[r2SCAN meta-GGA] CsLiZrF₆ (space group P312): theoretical largest energy gap near the Fermi level = 7.582 eV, theoretical energy separation between the highest filled and lowest empty states = 7.582 eV
[HSE06 hybrid DFT] CaSc₂SiN₄ (space group Cmcm): theoretical largest energy gap near the Fermi level = 2.192 eV, theoretical energy separation between the highest filled and lowest empty states = 2.192 eV
[HSE06 hybrid DFT] GaAl₅P₆ (space group P31m): theoretical largest energy gap near the Fermi level = 2.488 eV, theoretical energy separation between the highest filled and lowest empty states = 2.488 eV
[DFT-LDA] W₄SSe₆Te (space group P3m1), I-on-Te substitution (I_Te), 1 in every 4 substituted: theoretical largest energy gap near the Fermi level = 0.509 eV, theoretical energy separation between the highest filled and lowest empty states = 0.000 eV
[DD-RSH-CAM] In₃Al₂AsSb₄ (space group Imm2), neutral vacant Al site (Va_Al) (next to 2 As and 2 Sb), simulation box of 30 atoms (remark: doubtful: the moment doesn't fit the electron count, so bands are partly filled on this k-mesh): theoretical largest energy gap near the Fermi level = 0.352 eV, theoretical energy separation between the highest filled and lowest empty states = 0.000 eV, cell spin magnetic moment = 1.5 Bohr magnetons, maximum local spin moment = 0.190 Bohr magnetons
[r2SCAN meta-GGA] KIO3 (space group R3c): theoretical largest energy gap near the Fermi level = 3.251 eV, theoretical energy separation between the highest filled and lowest empty states = 3.251 eV; vs expt.: KIO3 (P1): optical gap 4.02 eV (single crystal, 298 K, optical absorption edge)
[DFT (PBEsol)] GeS, neutral vacant S site (Va_S) in a sheet, simulation box of 32 atoms: theoretical largest energy gap near the Fermi level = 1.373 eV, theoretical energy separation between the highest filled and lowest empty states = 1.373 eV
[HSE06 hybrid DFT] ZrSnS₄ (space group P2₁), vanadium-on-Zr substitution, 1 in every 4 substituted: theoretical largest energy gap near the Fermi level = 1.170 eV, theoretical energy separation between the highest filled and lowest empty states = 1.170 eV, cell spin magnetic moment = 1 Bohr magnetons, maximum local spin moment = 1.212 Bohr magnetons